DFT results

Task: estimate the HSE result for SrGaGeH [P3m1].
Answer: calculated minimum direct band gap 1.38 eV

Q: What does HSE give for Ba2AgO2Cl [R-3m]?
A: The calculated minimum direct band gap is 4.06 eV.